First-principles data

At the rev-vdW-DF2//r2SCAN+rVV10 level, the etch step (*O)2Si(OH)2 + H3PO4(g) → (*O)Si(OH)2(OPO(OH)2) + *OH (H3PO4 breaking the Si-O back bond; once the site has reacted with 1 H2O) on amorphous SiO2 with 4.1 OH per nm² (at the Si that starts bonded to O at 1.61, O at 1.63, O at 1.63 and O at 1.63 Å, whose 1.63 Å bond breaks, 1.45 nm² cell) (remark: r2SCAN+rVV10 missed its lab check on barriers; a higher saddle may lie on the way; one patch of a glass that a learned potential made; one site of one small amorphous model; the surface is metastable, as it has a lower form) shows an activation barrier (from the adsorbed state) of 1.15 eV, a transition-state energy (relative to the separated reactants) of -0.25 eV and a reverse barrier of 0.67 eV.
According to r2SCAN+rVV10, the reaction Si-H* + AsH3 → Si-AsH2* + H2 on 2×1-reconstructed Si(100) with both atoms of each dimer terminated by one H apiece (in-plane cell area 1.18 nm²) (remark: this method missed its lab check on barriers) has an activation barrier (from the adsorbed state) of 2.03 eV and a transition-state energy (relative to the separated reactants) of 1.84 eV.